First-principles data

compound & space group & functional & hole mass (harmonic mean over directions) [m_e] \\
\hline
BiAlO3 & I4/mcm & LDA & 1.440 \\